First-principles data

ωB97M-V//ωB97X-D3(BJ) predicts that gaseous ReH3 (name: rhenium trihydride) (remark: a ground state's spin is unsure) has an electronic energy of the triplet state with respect to the quintet state of 0.09 eV.
PBE0-D3(BJ)//ωB97X-D3(BJ) predicts that gaseous OsCl3⁻ (quintet, anion of: osmium trichloride) has an electronic energy of the triplet state with respect to the quintet state of 0.39 eV.
ωB97M-V//ωB97X-D3(BJ) predicts that gaseous RuF⁻ (quintet, anion of: ruthenium monofluoride) (remark: the triplet is spin-contaminated, so the true gap may differ much) has an electronic energy of the triplet state with respect to the quintet state of 0.25 eV.
PBE0-D3(BJ)//ωB97X-D3(BJ) predicts that gaseous Fe(CO) (name: carbonyliron) (remark: the triplet is spin-contaminated, so the true gap may differ much; a ground state's spin is unsure; the neutral has a lower form) has an electronic energy of the triplet state with respect to the quintet state of 0.11 eV.
B2GP-PLYP-D3(BJ)//ωB97X-D3(BJ) gives gaseous Mo(CO)(N2) (name: carbonyl(dinitrogen)molybdenum) (remark: a ground state's spin is unsure) an electronic energy of the triplet state with respect to the quintet state of -0.09 eV.
B2GP-PLYP-D3(BJ)//ωB97X-D3(BJ) gives gaseous Co(NH2)2⁺ (quintet, cation of: diamidocobalt) (remark: the triplet is spin-contaminated, so the true gap may differ much) an electronic energy of the triplet state with respect to the quintet state of 0.65 eV.
r²SCAN-D4//ωB97X-D3(BJ) predicts that gaseous Mo(allyl)⁻ (quintet, anion of: (allyl)molybdenum) (remark: the triplet is spin-contaminated, so the true gap may differ much; a ground state's spin is unsure) has an electronic energy of the triplet state with respect to the quintet state of 0.15 eV.
r²SCAN-D4//ωB97X-D3(BJ) gives gaseous WCp⁺ (quintet, cation of: (cyclopentadienyl)tungsten) (remark: a ground state's spin is unsure; the ion may have a lower form) an electronic energy of the triplet state with respect to the quintet state of 0.17 eV.
ωB97M-V//ωB97X-D3(BJ) predicts that gaseous V(NMe2) (name: (dimethylamido)vanadium) (remark: the triplet is spin-contaminated, so the true gap may differ much) has an electronic energy of the triplet state with respect to the quintet state of 0.37 eV.
r²SCAN-D4//ωB97X-D3(BJ) predicts that gaseous NbBr2⁻ (quintet, anion of: niobium dibromide) (remark: a ground state's spin is unsure) has an electronic energy of the triplet state with respect to the quintet state of 0.61 eV.
ωB97M-V//ωB97X-D3(BJ) gives gaseous OsF5⁻ (quintet, anion of: osmium pentafluoride) an electronic energy of the triplet state with respect to the quintet state of 0.36 eV.
ωB97M-V//ωB97X-D3(BJ) gives gaseous Ru(OMe)⁺ (quintet, cation of: methoxoruthenium) an electronic energy of the triplet state with respect to the quintet state of 0.16 eV.
B2GP-PLYP-D3(BJ)//ωB97X-D3(BJ) gives gaseous CoOF (name: fluorooxocobalt) (remark: the triplet is spin-contaminated, so the true gap may differ much) an electronic energy of the triplet state with respect to the quintet state of 1.03 eV.
r²SCAN-D4//ωB97X-D3(BJ) predicts that gaseous FeI(CO)3⁺ (quintet, cation of: tricarbonyliodoiron) (remark: a ground state's spin is unsure) has an electronic energy of the triplet state with respect to the quintet state of -0.08 eV.
r²SCAN-D4//ωB97X-D3(BJ) predicts that gaseous Fe(C4H6) (name: (butadiene)iron) (remark: the triplet is spin-contaminated, so the true gap may differ much) has an electronic energy of the triplet state with respect to the quintet state of 0.39 eV.
B2GP-PLYP-D3(BJ)//ωB97X-D3(BJ) predicts that gaseous V(OH) (name: hydroxovanadium) (remark: the triplet is spin-contaminated, so the true gap may differ much) has an electronic energy of the triplet state with respect to the quintet state of 0.49 eV.